Simulation summary

r²SCAN gives a (11-20) slab of In5N2As3 (R3m) (5.9 Å slab) an ionization energy of 5.05 eV.